Simulation summary

Formula & Symmetry & Method & Volume [Å³ per atom] \\
\hline
AlGe3N5 & C2/m & r2SCAN & 12.9 \\
PbBeF$_{6}$ & P2$_{1}$/m & r2SCAN & 13.6 \\
Ti4Fe3Ir2Sb3 & R3m & r2SCAN & 16.6 \\
Cs$_{3}$Mn$_{3}$InAsF$_{9}$ & C222 & HSE06 & 17.9 \\
RbRh$_{2}$F$_{6}$ & Fd$\bar{3}$m & PBEsol & 15.8 \\
Ti$_{5}$MoAl$_{2}$ & P$\bar{4}$m2 & PBEsol & 15.9 \\
HgInSbTe & Cmmm & r2SCAN+rVV10 & 36.8 \\
WMo$_{2}$N & R$\bar{3}$m & r2SCAN & 13.2 \\
LaBiZnO$_{4}$ & P$\bar{4}$2$_{1}$m & r2SCAN+rVV10 & 15.2 \\
TiNi$_{5}$Ge & P6$_{3}$/mmc & r2SCAN & 11.8 \\
TiCrGe & Pnma & r2SCAN & 15.2 \\
ScNbF$_{7}$ & I4/mmm & r2SCAN+rVV10 & 12.9 \\
Ba$_{3}$Zn$_{3}$Bi$_{4}$ & Cm & r2SCAN & 34.0 \\
La$_{2}$YCuO$_{5}$ & P$\bar{6}$m2 & r2SCAN & 17.3 \\
K$_{2}$BaFe$_{6}$O$_{11}$ & P4bm & r2SCAN+U & 15.7 \\
BaFeNiP$_{2}$ & I$\bar{4}$m2 & r2SCAN & 18.6 \\